Simulation summary

## monoclinic F1 O1 Rh1 [P2_1/c]
DFT (r2SCAN) results
crystallographic density Dx: 6.87 g/cm³
crystal binding energy relative to isolated atoms: 4.31 eV/atom

## Ta3Bi [Pm-3n]
r²SCAN+rVV10 results
crystallographic density Dx: 16.51 g/cm³
crystal binding energy relative to isolated atoms: 6.73 eV/atom
density of states at the Fermi level: 0.30 per eV per atom